{"formula": "RbCuMnTe2", "sg": "Imm2", "case": "neutral Te-on-Mn antisite defect (Te_Mn), 30-atom supercell, elemental reference states", "xc": "r²SCAN", "formation energy [eV]": 3.13}